According to HSE06, Sc3GeTe2 in C2/c has a calculated band gap with SOC of 0.00 eV.

At the r²SCAN level, ScAu2Zn2 in P21/m shows a calculated band gap with SOC of 0.00 eV.

According to r²SCAN, SnTiPd2 in P4/mmm has a calculated band gap with SOC of 0.00 eV.

According to r²SCAN, MgIrSb in Pnma has a calculated band gap with SOC of 0.00 eV.